Computed values

## monoclinic Cd2S2TeZn (Cm, #8), (010) face, 8.3 Å thick layer
PET-OMat-S (machine-learned potential) results
surface energy: 0.22 J/m²

## cubic MoTaW2 (F-43m, #216), (110) face, 9.0 Å thick layer
HSE06 results
remark: doubtful: it includes the strain energy of another functional's geometry
surface energy: 3.43 J/m²

## Sc4CSn2 (I4/mmm), (001) surface, 22.2 Å film
HSE06 results
remark: doubtful: it includes the strain energy of another functional's geometry
surface energy: 0.66 J/m²

## monoclinic AgCa2Cu2 (C2/c, #15), (100) face, 14.2 Å thick layer
MACE-MPA-0 (machine-learned potential) results
surface energy: 0.69 J/m²

## tetragonal AlZn3Zr4 (P4/mmm, #123), (110) face, 8.6 Å thick layer
HSE06 results
remark: doubtful: it includes the strain energy of another functional's geometry
surface energy: 1.74 J/m²

## D022-Ni3Ti, (100) face, 3.5 Å thick layer
r²SCAN results
surface energy: 2.61 J/m²

## rhombohedral Cu2NiRh (R-3m, #166), (11-20) face, 7.7 Å thick layer
HSE06 results
remark: doubtful: it includes the strain energy of another functional's geometry
surface energy: 1.78 J/m²

## tetragonal AsCu2SbSr (P4/nmm, #129), (100) face, 8.8 Å thick layer
PBEsol results
surface energy: 0.76 J/m²

## tetragonal BaCaPt (P4/nmm, #129), (101) face, 12.2 Å thick layer
r2SCAN+SOC results
surface energy: 0.66 J/m²

## trigonal TaTiW (P3m1, #156), (11-20) face, 9.0 Å thick layer
r2SCAN+D3(BJ) results
surface energy: 3.04 J/m²

## rhombohedral Pd2PtTe6 (R-3, #148), (11-20) face, 10.5 Å thick layer
r²SCAN results
surface energy: 0.45 J/m²

## orthorhombic yttrium chromite (YCrO3) (Pnma, #62), (001) face, 7.8 Å thick layer
CHGNet 0.3.0 (machine-learned potential) results
remark: not the ground state
surface energy: 1.13 J/m²

## Rb2K2BeAs2 (R-3m), (11-20) surface, 8.5 Å film
HSE06 results
surface energy: 0.31 J/m²

## zinc-blende beryllium polonide (F-43m, #216), (110) face, 6.2 Å thick layer
r²SCAN results
surface energy: 0.37 J/m²

## rhombohedral Cu3Sr (R-3m, #166), (11-20) face, 6.2 Å thick layer
PBEsol results
surface energy: 1.07 J/m²

## monoclinic AlGaSSe2 (Cc, #9), (010) face, 11.5 Å thick layer
HSE06 results
surface energy: 0.33 J/m²

## orthorhombic CoTa (Cmcm, #63), (010) face, 8.3 Å thick layer
EAM (force field) results
surface energy: 2.18 J/m²

## tetragonal AgMgRbTe2 (I-4m2, #119), (100) face, 11.2 Å thick layer
LDA results
remark: doubtful: it includes the strain energy of another functional's geometry
surface energy: 0.49 J/m²

## tetragonal CoFe4Ni2Pd (I4mm, #107), (100) face, 7.2 Å thick layer
PET-OMat-S (machine-learned potential) results
surface energy: 2.24 J/m²

## NiAl2 (Immm), (100) surface, 6.2 Å film
PBEsol results
surface energy: 1.69 J/m²

## tetragonal Al5CoNi2Ru2 (P4/mmm, #123), (110) face, 4.2 Å thick layer
r²SCAN results
surface energy: 2.23 J/m²

## HgZnS2 (Pmc21), (010) surface, 13.8 Å film
PBEsol results
surface energy: 0.26 J/m²

## honeycomb layered Co2Na3O6Sb, (010) face, 9.1 Å thick layer
BLYP results
remark: doubtful: it includes the strain energy of another functional's geometry
surface energy: 0.54 J/m²

## tetragonal CuGa3Ir4 (I4/mmm, #139), (100) face, 4.2 Å thick layer
HSE06 results
remark: doubtful: it includes the strain energy of another functional's geometry
surface energy: 2.12 J/m²

## rhombohedral Br6SnZr (R-3, #148), (11-20) face, 6.8 Å thick layer
r²SCAN results
surface energy: 0.14 J/m²

## YbPt2B (P6222), (11-20) surface, 3.6 Å film
PBEsol results
surface energy: 1.69 J/m²

## CuGaSTe (Cc), (010) surface, 8.0 Å film
r²SCAN results
surface energy: 0.39 J/m²

## orthorhombic NbNiTa (Fmmm, #69), (110) face, 6.3 Å thick layer
PET-OMat-S (machine-learned potential) results
surface energy: 2.53 J/m²

## monoclinic CoNi2Sn4 (C2/m, #12), (001) face, 10.0 Å thick layer
r²SCAN results
surface energy: 0.91 J/m²

## trigonal Bi2NiPt (P-3m1, #164), (11-20) face, 6.4 Å thick layer
N12 results
remark: doubtful: it includes the strain energy of another functional's geometry
surface energy: 0.79 J/m²

## monoclinic GePt10Si4 (C2/m, #12), (100) face, 10.2 Å thick layer
HSE06 results
remark: doubtful: it includes the strain energy of another functional's geometry
surface energy: 1.54 J/m²

## rhombohedral magnesium hafnate (MgHfO3) (R-3, #148), (10-11) face, 8.7 Å thick layer
HSEsol results
remark: doubtful: it includes the strain energy of another functional's geometry
surface energy: 1.68 J/m²